{"compound": "Hg₃HfTe₂F₆", "space_group": "P-3m1", "method": "optB86b-vdW", "density [g/cc]": 7.12, "energy above the convex hull of competing phases [meV atom⁻¹]": 22}
{"compound": "Ca₃YTe₄", "space_group": "Pm-3m", "system": "wavelength: 633, thickness: 10", "method": "r2SCAN, from the optical spectrum", "intraband plasma frequency [eV]": 3.27}
{"compound": "In₂Pb₄Sn", "space_group": "R-3m", "method": "r2SCAN+rVV10", "formation energy per atom [eV atom⁻¹]": 0.04}
{"compound": "KCu₂Se₂", "space_group": "I4/mmm", "method": "r2SCAN, from the optical spectrum", "intraband plasma frequency [eV]": 2.63}
{"compound": "Pb₃Zn₄S₄", "space_group": "P3m1", "system": "wavelength: 555, thickness: 200", "method": "PBEsol, from the optical spectrum", "intraband plasma frequency [eV]": 3.45}
{"compound": "Cs₅Hg₆Sn₅F₂₉", "space_group": "P2/m", "method": "DFT (r2SCAN)", "formation energy per atom [eV atom⁻¹]": -2.50}
{"compound": "rubidium fluorosulfite", "space_group": "P2₁/m", "method": "r2SCAN+rVV10", "density [g/cc]": 3.05, "energy above the convex hull of competing phases [meV atom⁻¹]": 58, "cohesive energy Ec [eV atom⁻¹]": 4.05}
{"compound": "ScPdAs", "space_group": "F-43m", "method": "derived from perturbation theory for the dielectric response (r2SCAN)", "greatest of the three principal refractive indices": 4.05, "average Born effective charge of Pd [e]": -1.97}
{"compound": "Hf2BN", "space_group": "R-3m", "method": "phonons alone in PBEsol, at 300 K", "electron mean free path λ (300 K) [nm]": 13.8}
{"compound": "CsRb₂Cl₃", "space_group": "P-3m1", "method": "DFT (r2SCAN)", "net spin moment [μ_B/atom]": 0.00}
{"compound": "GaAlAs₂", "space_group": "P3m1", "method": "r2SCAN+rVV10", "net spin moment [μ_B/atom]": 0.00}
{"compound": "Mg₃In", "space_group": "I4/mmm", "method": "r2SCAN, from the optical spectrum", "intraband plasma frequency [eV]": 8.03}